Calculated properties

Q: What does r²SCAN give for the TiRuTe (1 1 0) surface (#216) (8.6-Å-thick slab)?
A: The electron affinity is 3.70 eV.

Q: What does HSE03 give for the Si2CGe (1 1 0) surface (#122) (8.8-Å-thick slab)?
A: The ionization potential is 4.94 eV.

Task: estimate the revTPSS result for the (1 1 0) surface of indium mononitride (InN) (#216) (3.5-Å-thick slab).
Answer: electron affinity 4.20 eV
In experiments on InN (P63mc), the electron affinity is 5.8 eV (approximate value).

Q: What does PBE+D3(BJ) give for a slab model of the (100) surface of Mg3H2Cl4 (ca. 7 Å thick, in the ordered crystal's own setting, outermost Cl sites occupied by I)?
A: The electron affinity is 3.19 eV.

Task: estimate the LDA result for an atomically thin sheet of Sn3SSe5 (#8) (layer count 1) (remark: doubtful).
Answer: mean electron effective mass 0.30 electron masses

Task: estimate the PBE result for Hg_In in indium monobismuthide (InBi) (#216) (substituted fraction x = 1/16) (remark: doubtful).
Answer: substitution energy 0.38 eV

Task: estimate the MACE-MPA-0 (machine-learned potential) result for Te_Mo^{0} in TaMoS3Te (#156) (24-atom supercell, elemental reference states) (remark: doubtful: it includes the strain energy of another functional's geometry).
Answer: formation energy 4.22 eV

Task: estimate the PBE result for the Li2Au3Sn (0 1 0) surface (#12) (4.2-Å-thick slab).
Answer: mean distance to the nearest neighbour 2.649 Å, distance between the film's outermost nuclei 2.470 Å and shortest distance between two atoms 2.603 Å

Task: estimate the PBE result for a neutral V-on-Bi antisite (site 2 of 2) in Bi2VAsO8 (C2) (24-atom cell).
Answer: calculated widest gap near the Fermi level 1.066 eV and calculated gap between filled and empty levels 0.329 eV

Task: estimate the PBE+D3(BJ) result for Mo_Ta^{0} in TaMoS2Se2 (#156) (-1.5% biaxial strain in the (0001) plane, 24-atom supercell).
Answer: mean outward shift of the defect site's first shell of neighbours -0.028 Å and largest shift of a host atom 0.031 Å

Q: What does PBEsol give for a neutral H interstitial in Al3GaN4 (Pm-3m) (32-atom cell, from the pure elements)?
A: The formation energy is 3.96 eV.

Task: estimate the HSE06 result for GeSi2N4 (Cc).
Answer: calculated widest gap near the Fermi level 5.015 eV and calculated gap between filled and empty levels 5.015 eV

Task: estimate the PBEsol result for TiGaSb (#43).
Answer: volume 18.0 Å³ per atom

Task: estimate the PBE result for the (11-20) surface of AuGaTe2 (R3m) (8.9 Å film).
Answer: calculated smallest direct gap 0.636 eV

Q: What does PBE give for Va_Cd^{0} in CdZnSSe (#156) (36-atom supercell, elemental reference states) (remark: doubtful: it includes the strain energy of another functional's geometry)?
A: The formation energy is 3.26 eV.

Task: estimate the PET-OMat-S (machine-learned potential) result for the pyrite copper disulphide (0 0 1) surface (11.5-Å-thick slab).
Answer: surface energy 0.15 J/m²